rhombohedral BaPb3 (R-3m), r2SCAN structure / HSE06 + Boltzmann transport with a constant mean free path (remark: not checked against measurements) / orbital MR (B ⊥ I, Bλ = 100 T nm, three-axis average) 7.5 % / orbital MR (B ⊥ I, Bλ = 1000 T nm, three-axis average) 130 % / longitudinal orbital magnetoresistance Δρ/ρ at Bℓ = 100 T nm, averaged over three axes 3.9 % / longitudinal orbital magnetoresistance Δρ/ρ at Bℓ = 1000 T nm, averaged over three axes 47 %
monoclinic SrCu2Sn2 (C2/m), r2SCAN structure, axes b < c < a / HSE06 + Boltzmann transport with a constant mean free path (remark: not checked against measurements) / orbital MR (B ⊥ I, Bλ = 100 T nm, three-axis average) 1.2 % / orbital MR (B ⊥ I, Bλ = 1000 T nm, three-axis average) 35 % / longitudinal orbital magnetoresistance Δρ/ρ at Bℓ = 100 T nm, averaged over three axes 0.51 % / longitudinal orbital magnetoresistance Δρ/ρ at Bℓ = 1000 T nm, averaged over three axes 14 %